Calculated properties

We ran rev-vdW-DF2 on SiF3CH3 on the Si-terminated (110) surface of Mo5Si3 and found that its intramolecular C–H bond length of the adsorbed species is 1.10 Å, its intramolecular C–Si bond length of the adsorbed species is 1.83 Å and its intramolecular Si–F bond length of the adsorbed species is 1.59 Å.